{"compound": "manganese monogermanide (MnGe)", "space_group": "P6/mmm", "method": "r2SCAN with spin–orbit coupling", "magnetocrystalline anisotropy constant [MJ/m³]": 0.49, "magnetic anisotropy energy (MAE) [meV per magnetic atom]": 0.092, "anisotropy field [T]": 1.4, "magnetic hardness parameter κ": 0.92, "theoretical limit of the magnetic energy product (BH)_max [kJ/m³]": 144}
{"compound": "CsK2CoO2", "space_group": "I4/mmm", "method": "r2SCAN with spin–orbit coupling", "magnetocrystalline anisotropy constant [MJ/m³]": -0.91, "magnetic anisotropy energy (MAE) [meV per magnetic atom]": -0.77}
{"compound": "Co2Ti2Mg", "space_group": "P4/mbm", "method": "r2SCAN with spin–orbit coupling", "magnetocrystalline anisotropy constant [MJ/m³]": 0.21, "magnetic anisotropy energy (MAE) [meV per magnetic atom]": 0.046}
{"compound": "Ga3NiCo2Hf3", "space_group": "P-62m", "method": "r2SCAN with spin–orbit coupling", "magnetocrystalline anisotropy constant [MJ/m³]": -0.61, "magnetic anisotropy energy (MAE) [meV per magnetic atom]": -0.26}
{"compound": "AlMn5", "space_group": "Cmmm", "method": "r2SCAN with spin–orbit coupling", "magnetocrystalline anisotropy constant [MJ/m³]": 0.17, "magnetic anisotropy energy (MAE) [meV per magnetic atom]": 0.017, "anisotropy field [T]": 1.5, "magnetic hardness parameter κ": 1.65}
{"compound": "Ti4HfSe8", "space_group": "R-3m", "method": "r2SCAN with spin–orbit coupling", "magnetocrystalline anisotropy constant [MJ/m³]": -0.061, "magnetic anisotropy energy (MAE) [meV per magnetic atom]": -0.027}
{"compound": "Rh9MnTa2", "space_group": "P4/mmm", "method": "r2SCAN with spin–orbit coupling", "magnetocrystalline anisotropy constant [MJ/m³]": 0.25, "magnetic anisotropy energy (MAE) [meV per magnetic atom]": 0.27, "anisotropy field [T]": 2.8, "magnetic hardness parameter κ": 2.53, "theoretical limit of the magnetic energy product (BH)_max [kJ/m³]": 10}
{"compound": "AlMnF5", "space_group": "C2/c", "method": "r2SCAN with spin–orbit coupling", "magnetocrystalline anisotropy constant [MJ/m³]": 0.016, "magnetic anisotropy energy (MAE) [meV per magnetic atom]": 0.0084}
{"compound": "CrS2IO8", "space_group": "C2/m", "method": "r2SCAN with spin–orbit coupling", "magnetocrystalline anisotropy constant [MJ/m³]": 0.030, "magnetic anisotropy energy (MAE) [meV per magnetic atom]": 0.036}
{"compound": "SnTiCo2", "space_group": "P63/mmc", "method": "r2SCAN with spin–orbit coupling", "magnetocrystalline anisotropy constant [MJ/m³]": -0.39, "magnetic anisotropy energy (MAE) [meV per magnetic atom]": -0.071}
{"compound": "1T-MnLi2O2", "method": "r2SCAN with spin–orbit coupling", "magnetocrystalline anisotropy constant [MJ/m³]": 0.050, "magnetic anisotropy energy (MAE) [meV per magnetic atom]": 0.014}
{"compound": "ordered MnCo2Ga0.75Al0.25", "space_group": "R-3m", "method": "r2SCAN with spin–orbit coupling", "magnetocrystalline anisotropy constant [MJ/m³]": -0.58, "magnetic anisotropy energy (MAE) [meV per magnetic atom]": -0.056}
{"compound": "La2Co2Ge2N", "space_group": "C2/m", "method": "r2SCAN with spin–orbit coupling", "magnetocrystalline anisotropy constant [MJ/m³]": 0.11, "magnetic anisotropy energy (MAE) [meV per magnetic atom]": 0.044, "anisotropy field [T]": 1.3, "magnetic hardness parameter κ": 1.71, "theoretical limit of the magnetic energy product (BH)_max [kJ/m³]": 10}
{"compound": "Co5Y2B4", "space_group": "Fmmm", "method": "r2SCAN with spin–orbit coupling", "magnetocrystalline anisotropy constant [MJ/m³]": 0.0092, "magnetic anisotropy energy (MAE) [meV per magnetic atom]": 0.0071}
{"compound": "Co3Fe", "space_group": "I4/mmm", "method": "r2SCAN with spin–orbit coupling", "magnetocrystalline anisotropy constant [MJ/m³]": -0.34, "magnetic anisotropy energy (MAE) [meV per magnetic atom]": -0.023}
{"compound": "CoNi6Cu2", "space_group": "P-6m2", "method": "r2SCAN with spin–orbit coupling", "magnetocrystalline anisotropy constant [MJ/m³]": 0.71, "magnetic anisotropy energy (MAE) [meV per magnetic atom]": 0.062, "anisotropy field [T]": 2.7, "magnetic hardness parameter κ": 1.41, "theoretical limit of the magnetic energy product (BH)_max [kJ/m³]": 89}